We ran DFT (r2SCAN) on the (311) surface of AcAl2 (Fd-3m) and found that its E<sub>vac</sub> − E<sub>F</sub> is 3.00 eV.
When the (0 1 0) facet of Ta<sub>3</sub>W (#71) is calculated with DFT (r2SCAN), the E<sub>vac</sub> − E<sub>F</sub> is 4.84 eV.
We ran DFT (r2SCAN) on the (1 3 0) facet of ZrSi2-type LuGe<sub>2</sub> and found that its E<sub>vac</sub> − E<sub>F</sub> is 4.10 eV.
We ran DFT (r2SCAN) on the (10-10) surface of Pd8InB (P-31m) and found that its E<sub>vac</sub> − E<sub>F</sub> is 4.43 eV.
When the (2 1 0) facet of Fe<sub>3</sub>Pt (#223) is calculated with r²SCAN+rVV10, the E<sub>vac</sub> − E<sub>F</sub> is 4.58 eV.
When the (110) surface of TiB2 (I41/amd) is calculated with DFT (r2SCAN), the E<sub>vac</sub> − E<sub>F</sub> is 4.23 eV. Experimentally, TiB2 (P6/mmm) has a work function of 3.95 eV (probably effective work function, thermionic emission).
We ran DFT (r2SCAN) on the (0 1 0) facet of NiIr (#62) and found that its E<sub>vac</sub> − E<sub>F</sub> is 5.33 eV.
We ran DFT-PBEsol on the (1 0 1) facet of Ce<sub>2</sub>Ta<sub>2</sub>C<sub>3</sub> (#12) and found that its E<sub>vac</sub> − E<sub>F</sub> is 3.27 eV.
When the (0 0 1) facet of Zr<sub>2</sub>O (#141) is calculated with DFT (r2SCAN), the E<sub>vac</sub> − E<sub>F</sub> is 2.88 eV.
We ran DFT (r2SCAN) on the (0001) surface of Ni2In2Ga (P-3m1) (no spin) and found that its E<sub>vac</sub> − E<sub>F</sub> is 4.11 eV.
We ran DFT-PBEsol on the (0001) surface of BaCu2Ga (R-3m) and found that its E<sub>vac</sub> − E<sub>F</sub> is 1.88 eV.
When the (0 1 0) facet of CoIrSi<sub>2</sub> (#11) (no spin) is calculated with DFT (r2SCAN), the E<sub>vac</sub> − E<sub>F</sub> is 4.87 eV.